Computed values

According to r2SCAN+rVV10, monoclinic Pb₆H₁₈F₂N₂Pd (C2/m, no. 12) has a density of 5.393 g/cm³, a mean distance to the nearest neighbour of 1.637 Å, a lattice constant a of 11.19 Å, a lattice constant b of 9.015 Å, a lattice constant c of 10.11 Å and a β of the conventional cell of 120.0 °.

According to SCAN, trigonal Fe₅Ge (P3̄m1, no. 164) has a density of states within about 0.2 eV of the Fermi level of 0.619 states/eV per atom, a spin polarisation near the Fermi level of -46.09 % and a largest spin moment on one atom of 2.692 μB.

At the r²SCAN level, Cu3TlS6 (Cmmm) shows a density of states within about 0.2 eV of the Fermi level of 0.665 states/eV per atom.

According to r²SCAN, rhombohedral Pt₃Al₄ (R3̄m, no. 166) (using the Rh₃Al₄ cell parameters) has a mean distance to the nearest neighbour of 2.484 Å and a mean distance from the Pt site to its first shell of neighbours of 2.697 Å.

At the GGA-PBEsol level, tetragonal YAg₂Ga₂ (I4/mmm, no. 139) shows a lowest optical phonon at the zone centre (negative if imaginary) of 73.66 cm⁻¹.

At the PET-OMat-S (machine-learned potential) level, cubic CrAu₃ (Pm3̄m, no. 221) (under biaxial strain of -2% in the (001) plane) shows an energy relative to the unstrained cell of 3.549 meV/atom and a mean in-plane stress, positive in tension of -1.873 GPa.

At the HSE level, cubic Ca₃ZnO (Pm3̄m, no. 221) (under biaxial strain of -1% in the (110) plane) shows a volume of 22 Å³/atom.

According to PET-OMat-S (machine-learned potential), cubic YAgCuZn (F4̄3m, no. 216) (remark: without LO-TO splitting) has a highest zone-center phonon of 180 cm-1.

At the MACE-MPA-0 (machine-learned potential) level, monoclinic InAlPAs (Cm, no. 8) shows a formation energy of -0.4 eV/atom.

According to r²SCAN, YPt2Ge2 (P4/nmm) has a lowest optical phonon at the zone centre (negative if imaginary) of 39.32 cm⁻¹.

According to r²SCAN, monoclinic CoPS (P2₁/c, no. 14) has a volume of 13 Å³/atom.

At the r²SCAN level, AgCo2GaTe4 (I-42m) (remark: not the ground state; doubtful) shows a formation energy of 0.0 eV/atom.

At the GGA-PBEsol level, tetragonal Fe₅CoRh₂ (I4/mmm, no. 139) (under biaxial strain of -0.75% in the (001) plane) shows a volume of 12 Å³/atom.

According to HSEsol, tetragonal Ca₂Sn₂SeS₃ (I4/mmm, no. 139) has a calculated band gap of 0.0 eV.

At the RS-DDH level, rhombohedral SrLa₂PbO₆ (R3̄, no. 148) shows a calculated smallest direct gap of 4.981 eV.

At the rev-vdW-DF2 level, Y2C3 (I-43d) shows a density of states within about 0.4 eV of the Fermi level of 0.359 states/eV per atom.

According to r2SCAN+D3(BJ), orthorhombic CS₂ (Pbcn, no. 60) (pressurized to 1 GPa) has a calculated band gap of 2.7 eV.

According to LDA, tetragonal La₂Cr₂CSi₂ (I4/mmm, no. 139) (pressurized to 6 GPa) has a volume of 16 Å³/atom.

According to MACE-MPA-0 (machine-learned potential), cubic PuSn₃ (Pm3̄m, no. 221) (remark: not the ground state) has a formation energy of -0.4 eV/atom.

At the rSCAN level, orthorhombic MgHgZn₃S₅ (Imm2, no. 44) shows a hole mass (harmonic mean over directions) of 0.512 m_e.

According to PET-OMat-S (machine-learned potential), tetragonal AgCuCdSiTe₄ (I4̄, no. 82) has a shear modulus (Hill average) of 16.65 GPa, a Young's modulus (Hill average) of 44.17 GPa, an elastic constant C11 of 57.24 GPa, an elastic constant C12 of 36.23 GPa, an elastic constant C13 of 35.42 GPa and an elastic constant C33 of 54.17 GPa.

According to OFR2, monoclinic SrPdAl₂ (P2₁/m, no. 11) has a density of states within about 0.4 eV of the Fermi level of 0.462 states/eV per atom.

At the HSE level, tetragonal Cs₂GeCl₅Br (I4mm, no. 107) shows a calculated smallest direct gap of 3.278 eV.

According to rVV10, trigonal TaNbSSe₃ (P3̄m1, no. 164) (pressurized to 8 GPa) has a density of states within about 0.4 eV of the Fermi level of 0.692 states/eV per atom, a shear modulus (Hill average) of 28.63 GPa, a Young's modulus (Hill average) of 78.17 GPa, an elastic constant C11 of 191.2 GPa, an elastic constant C12 of 76.31 GPa and an elastic constant C13 of 47.82 GPa.